With DFT-r2SCAN, we obtain for tetragonal NSnSr [P4/nmm] a DOS at E_F with SOC of 0.18 per eV per atom. Calculations on tetragonal B₁₈Ba₂Sr [P4/mmm] with DFT-r2SCAN yield an onset of interband transitions of 1.92 eV, a solar absorptivity of the opaque material of 72 %, a light transmittance τ_v of a 10 nm layer of 56 %, a hyperbolic spectral bandwidth Δ(ħω) of 0.00 eV and an average interband ε₂ between 800 and 2500 nm of 0.04. With DFT-r2SCAN, we obtain for orthorhombic Au₃Pt₅ [Pmmm] a worst-axis resistivity scaling figure of merit ρ_0 × λ of 10.2 ×10⁻¹⁶ Ω m². Calculations on tetragonal Al₄Ca₂GaZn₃ [P-4m2] with DFT-r2SCAN yield an interband contribution to ε_2 at 0.5 eV of 27, an interband contribution to ε_2 at 0.75 eV of 20, an interband contribution to ε_2 at 1 eV of 19, an interband contribution to ε_2 at 1.25 eV of 15, an interband contribution to ε_2 at 1.5 eV of 20 and an interband contribution to ε_2 at 2 eV of 27. With r2SCAN+U, we obtain for tetragonal CeCl₂LaO₂ [P4mm] a shortest Ce–O bond length of 2.37 Å, a shortest La–O bond length of 2.39 Å, a shortest La–Cl bond length of 3.16 Å and a shortest Ce–Cl bond length of 3.17 Å. Calculations on tetragonal Ga₃NiSr₂Zn₄ [P-4m2] with DFT-r2SCAN yield an interband contribution to ε_2 at 3 eV of 9.8 and an interband contribution to ε_2 at 5 eV of 6.4. Calculations on orthorhombic AuHgTe₃U [Cmcm] with r2SCAN+rVV10 yield a saturation magnetization of 0.14 T and a spin polarization of the density of states at the Fermi level of 14 %. With DFT-r2SCAN, we obtain for hexagonal S₂SnZr [P6₃/mmc] an interband contribution to ε_2 at 3 eV of 7.8 and an interband contribution to ε_2 at 5 eV of 9.3. With DFT-r2SCAN, we obtain for orthorhombic Au₄Cu₈Ga [Pmm2] a shortest Cu–Ga bond length of 2.31 Å, a shortest Cu–Au bond length of 2.55 Å and a nearest-neighbour Cu–Cu distance of 2.55 Å. With DFT-r2SCAN, we obtain for IrPd [Pmmn] a DOS at E_F with SOC of 1.09 per eV per atom. Calculations on BaIrIn6 [P4/mmm] with DFT-r2SCAN yield a perceptual lightness L* of 79, an a* (CIELAB colour) of 1, a b* (CIELAB color) of -4 and a chroma C* of 4. Calculations on monoclinic Ag₃CmF₇ [Cm] with DFT-r2SCAN yield a formation energy with SOC of -2.259 eV/atom and a DOS at E_F with SOC of 0.55 per eV per atom. With r2SCAN+rVV10, we obtain for KGe2Cl6 [C2/m] a R(450 nm) of 17 %, a R(550 nm) of 37 %, a R(633 nm) of 38 % and a R(650 nm) of 38 %. Calculations on rhombohedral F₆MnRb₄ [R-3c] with r2SCAN+U shifted to the HSE06 gap yield a direct optical absorption onset E_onset at 1 μm⁻¹ of 6.33 eV, a computed excess of the optical onset over the energy gap of 1.67 eV, a direct optical absorption onset E_onset at 10 μm⁻¹ of 8.26 eV, a direct contribution to the absorption coefficient at 589 nm of 0.00 per μm and a theoretical maximum power conversion efficiency of a 0.5 μm thick solar cell from direct absorption of 0.0 %. With DFT-r2SCAN, we obtain for orthorhombic AlMg₁₄Si [Amm2] an interband contribution to ε_2 at 3 eV of 4.0 and an interband contribution to ε_2 at 5 eV of 0.78. With DFT-r2SCAN, we obtain for monoclinic NbTa₃W [C2/m] a nearest-neighbour W–W distance of 2.74 Å and a shortest Ta–Nb bond length of 2.79 Å.